{"compound": "In3Ga2AlAs6", "space_group": "P-4m2", "method": "PET-OMat-S (machine-learned potential)", "C44 [GPa]": 38.39, "Poisson's ratio (Hill)": 0.265, "calculated Vickers hardness (empirical relation) [GPa]": 4.488, "longitudinal wave velocity of the polycrystalline aggregate [km s⁻¹]": 4.311, "polycrystalline shear wave velocity [km s⁻¹]": 2.438, "Debye temperature from elastic constants [K]": 270.5}
{"compound": "Ca2Ru", "space_group": "Fm-3m", "method": "GGA-PBEsol", "C44 [GPa]": 10.25, "Poisson's ratio (Hill)": 0.318, "longitudinal wave velocity of the polycrystalline aggregate [km s⁻¹]": 4.109, "polycrystalline shear wave velocity [km s⁻¹]": 2.124, "Debye temperature from elastic constants [K]": 239.4}
{"compound": "HfMoN", "space_group": "P4/nmm", "method": "PET-MAD-S 1.6 (machine-learned potential)", "C44 [GPa]": 144.6, "Poisson's ratio (Hill)": 0.230, "longitudinal wave velocity of the polycrystalline aggregate [km s⁻¹]": 6.034, "polycrystalline shear wave velocity [km s⁻¹]": 3.572, "Debye temperature from elastic constants [K]": 499.1}
{"compound": "ZrCdNAs", "space_group": "R-3m", "method": "PET-OMat-S (machine-learned potential)", "C44 [GPa]": 49.43, "Poisson's ratio (Hill)": 0.340, "longitudinal wave velocity of the polycrystalline aggregate [km s⁻¹]": 4.348, "polycrystalline shear wave velocity [km s⁻¹]": 2.140, "Debye temperature from elastic constants [K]": 271.9}
{"compound": "GaAsTe2", "space_group": "R-3m", "method": "PET-OMat-S (machine-learned potential)", "C44 [GPa]": 42.58, "Poisson's ratio (Hill)": 0.263, "longitudinal wave velocity of the polycrystalline aggregate [km s⁻¹]": 3.572, "polycrystalline shear wave velocity [km s⁻¹]": 2.026, "Debye temperature from elastic constants [K]": 225.2}
{"compound": "CrAs2", "space_group": "P63/mmc", "method": "GGA-PBEsol", "C44 [GPa]": 61.91, "Poisson's ratio (Hill)": 0.311, "longitudinal wave velocity of the polycrystalline aggregate [km s⁻¹]": 5.104, "polycrystalline shear wave velocity [km s⁻¹]": 2.674, "Debye temperature from elastic constants [K]": 348.4}
{"compound": "AgIn2AsTe2", "space_group": "I-4m2", "method": "PET-MAD-S 1.6 (machine-learned potential)", "C44 [GPa]": 21.56, "Poisson's ratio (Hill)": 0.344, "longitudinal wave velocity of the polycrystalline aggregate [km s⁻¹]": 3.396, "polycrystalline shear wave velocity [km s⁻¹]": 1.654, "Debye temperature from elastic constants [K]": 174.3}
{"compound": "GaAlNP", "space_group": "R3m", "method": "GGA-PBEsol", "C44 [GPa]": 51.07, "Poisson's ratio (Hill)": 0.299, "calculated Vickers hardness (empirical relation) [GPa]": 7.677, "longitudinal wave velocity of the polycrystalline aggregate [km s⁻¹]": 6.820, "polycrystalline shear wave velocity [km s⁻¹]": 3.654, "Debye temperature from elastic constants [K]": 487.8}
{"compound": "LiAlC", "space_group": "F-43m", "method": "WC", "C44 [GPa]": 113.0, "Poisson's ratio (Hill)": 0.120, "longitudinal wave velocity of the polycrystalline aggregate [km s⁻¹]": 11.00, "polycrystalline shear wave velocity [km s⁻¹]": 7.228, "Debye temperature from elastic constants [K]": 1098}
{"compound": "ordered InP0.25As0.5Sb0.25", "space_group": "P-42m", "method": "GGA-PBEsol", "C44 [GPa]": 32.58, "Poisson's ratio (Hill)": 0.300, "calculated Vickers hardness (empirical relation) [GPa]": 3.748, "longitudinal wave velocity of the polycrystalline aggregate [km s⁻¹]": 3.995, "polycrystalline shear wave velocity [km s⁻¹]": 2.135, "Debye temperature from elastic constants [K]": 231.0}
{"compound": "NaFeO6I", "space_group": "P312", "method": "MACE-MPA-0+D3(BJ) (machine-learned potential)", "C44 [GPa]": 20.20, "Poisson's ratio (Hill)": 0.281, "longitudinal wave velocity of the polycrystalline aggregate [km s⁻¹]": 5.295, "polycrystalline shear wave velocity [km s⁻¹]": 2.924, "Debye temperature from elastic constants [K]": 415.9}
{"compound": "Cs2BiF6", "space_group": "P-3m1", "method": "SevenNet-0 (machine-learned potential)", "C44 [GPa]": 6.82, "Poisson's ratio (Hill)": 0.292, "longitudinal wave velocity of the polycrystalline aggregate [km s⁻¹]": 2.294, "polycrystalline shear wave velocity [km s⁻¹]": 1.243, "Debye temperature from elastic constants [K]": 146.8}
{"compound": "TiPtNiZn", "space_group": "I-4m2", "method": "SevenNet-0 (machine-learned potential)", "remark": "doubtful: it relaxed to a cell whose proportions differ from the given one's by over 8%", "C44 [GPa]": 38.74, "Poisson's ratio (Hill)": 0.428}
{"compound": "V4SiTe8", "space_group": "F-43m", "method": "GGA-PBEsol", "C44 [GPa]": 41.97, "highest spin moment of any atom [μB]": 1.026, "Poisson's ratio (Hill)": 0.240, "longitudinal wave velocity of the polycrystalline aggregate [km s⁻¹]": 4.136, "polycrystalline shear wave velocity [km s⁻¹]": 2.420, "Debye temperature from elastic constants [K]": 277.7}
{"compound": "B6PAs3Sb2", "space_group": "P3m1", "method": "PET-OMat-S (machine-learned potential)", "C44 [GPa]": 87.02, "Poisson's ratio (Hill)": 0.168, "calculated Vickers hardness (empirical relation) [GPa]": 15.15, "longitudinal wave velocity of the polycrystalline aggregate [km s⁻¹]": 6.973, "polycrystalline shear wave velocity [km s⁻¹]": 4.403, "Debye temperature from elastic constants [K]": 583.9}
{"compound": "TaNb2C3", "space_group": "P4/nmm", "method": "PET-OMat-S (machine-learned potential)", "C44 [GPa]": 124.0, "Poisson's ratio (Hill)": 0.268, "longitudinal wave velocity of the polycrystalline aggregate [km s⁻¹]": 7.210, "polycrystalline shear wave velocity [km s⁻¹]": 4.058, "Debye temperature from elastic constants [K]": 598.0}